DFT results

Q: What does PET-MAD-S 1.6 (machine-learned potential) give for KTlSr2Br6 in R3?
A: The softest optical mode frequency at q = 0 (negative if unstable) is 36.07 cm^-1.

Task: estimate the DFT-PBEsol result for zinc(II) oxide (ZnO) in #156.
Answer: softest optical mode frequency at q = 0 (negative if unstable) 30.13 cm^-1

Task: estimate the DFT-r2SCAN result for In$_{6}$PSb$_{5}$ in #21 (under an applied pressure of 2 GPa).
Answer: softest optical mode frequency at q = 0 (negative if unstable) 36.93 cm^-1

Task: estimate the DFT-HSE06 result for CrPt$_{2}$ in #71 (remark: not the ground state; doubtful).
Answer: softest optical mode frequency at q = 0 (negative if unstable) 112.6 cm^-1

Q: What does DFT-PBEsol give for PtAg$_{2}$Zn$_{3}$ in #123?
A: The softest optical mode frequency at q = 0 (negative if unstable) is 57.82 cm^-1.

Q: What does r2SCAN+D3(BJ) give for InSbS3 in Pmn21 (on the lattice of BiSbS3) (remark: doubtful: a control may not isolate what it is meant to, or may not be quite as described)?
A: The softest optical mode frequency at q = 0 (negative if unstable) is -50.52 cm^-1.

Task: estimate the DFT-r2SCAN result for ordered Sn$_{0.125}$Ge$_{0.125}$Si$_{0.75}$ in #111 (+2.4% equibiaxial strain in (001), other strain components zero).
Answer: softest optical mode frequency at q = 0 (negative if unstable) 97.90 cm^-1

Task: estimate the DFT-PBEsol result for Cs$_{2}$SrMg$_{2}$S$_{4}$ in #12.
Answer: softest optical mode frequency at q = 0 (negative if unstable) 39.07 cm^-1

Q: What does DFT-PBEsol give for CaAgCuSi$_{2}$ in #119 (under an applied pressure of 4.5 GPa)?
A: The softest optical mode frequency at q = 0 (negative if unstable) is 116.6 cm^-1.

Task: estimate the DFT-r2SCAN result for Na$_{2}$PbCl$_{4}$ in #65.
Answer: softest optical mode frequency at q = 0 (negative if unstable) 42.58 cm^-1, average high-frequency dielectric constant 2.930 and long-wavelength refractive index n$_{∞}$ averaged over polarisation directions 1.712

Task: estimate the DFT-HSE06 result for Ga$_{2}$AlAsSb$_{2}$ in #44 (in the Ga$_{2}$AlPSb$_{2}$ lattice).
Answer: softest optical mode frequency at q = 0 (negative if unstable) 60.06 cm^-1

Task: estimate the DFT-PBEsol result for CdHgZn$_{2}$S$_{4}$ in #160.
Answer: softest optical mode frequency at q = 0 (negative if unstable) 26.96 cm^-1

Task: estimate the DFT-r2SCAN result for Mg$_{2}$HfTiO$_{6}$ in #146 (-0.75% [0001] uniaxial strain).
Answer: softest optical mode frequency at q = 0 (negative if unstable) 194.0 cm^-1, average high-frequency dielectric constant 4.341, long-wavelength refractive index n$_{∞}$ averaged over polarisation directions 2.083 and signed birefringence (n$_{ε}$ − n$_{ω}$) -0.056

Q: What does MACE-MPA-0 (machine-learned potential) give for Rb$_{2}$CaThTe$_{4}$ in #10?
A: The softest optical mode frequency at q = 0 (negative if unstable) is 43.60 cm^-1.

Q: What does PET-MAD-S 1.6 (machine-learned potential) give for Y2Zn2AsSbO2 in P4mm?
A: The softest optical mode frequency at q = 0 (negative if unstable) is 49.93 cm^-1, the average lattice thermal conductivity at room temperature is 2.776 W/mK, the phonon thermal conductivity κ$_{ph}$ in the plane normal to c at room temperature is 3.635 W/mK, the κ$_{L}$ along the c axis at room temperature is 1.059 W/mK and the average lattice thermal conductivity of the isotopically pure crystal at room temperature is 2.785 W/mK.

Q: What does PET-OMat-S (machine-learned potential) give for HfRuFeAl in #216?
A: The softest optical mode frequency at q = 0 (negative if unstable) is 184.5 cm^-1.

Task: estimate the rVV10 result for YZnNS in #166.
Answer: softest optical mode frequency at q = 0 (negative if unstable) 49.64 cm^-1

Task: estimate the PET-OMat-S (machine-learned potential) result for MgZn$_{4}$Se$_{2}$Te$_{3}$ in #160 (in the MgCd$_{4}$Se$_{2}$Te$_{3}$ lattice).
Answer: softest optical mode frequency at q = 0 (negative if unstable) 29.04 cm^-1

Q: What does DFT-r2SCAN give for Ag$_{2}$BiAsO$_{6}$ in #5 (+2.4% [100] uniaxial strain)?
A: The softest optical mode frequency at q = 0 (negative if unstable) is 63.78 cm^-1.

Q: What does DFT (LDA) give for Cd$_{2}$PbZnSTe$_{3}$ in #38?
A: The softest optical mode frequency at q = 0 (negative if unstable) is -34.96 cm^-1.

Q: What does r2SCAN+D3(BJ) give for ordered In0.25Al0.25Ga0.5Te0.25Se0.75 in Cm ((100)-plane biaxial strain: +1.6%, cell clamped out of plane)?
A: The softest optical mode frequency at q = 0 (negative if unstable) is 48.71 cm^-1.

Q: What does DFT-PBEsol give for ceria (cerium(IV) oxide) in #225 (+0.8% [110] uniaxial strain)?
A: The softest optical mode frequency at q = 0 (negative if unstable) is 274.4 cm^-1.

Q: What does rVV10 give for ZrSnSSe$_{3}$ in #156?
A: The softest optical mode frequency at q = 0 (negative if unstable) is 22.61 cm^-1.

Task: estimate the DFT-PBEsol result for magnesium metavanadate (MgV$_{2}$O$_{6}$) in #12 (under an applied pressure of 4 GPa).
Answer: softest optical mode frequency at q = 0 (negative if unstable) 177.5 cm^-1, average lattice thermal conductivity at room temperature 6.000 W/mK and average lattice thermal conductivity of the isotopically pure crystal at room temperature 6.016 W/mK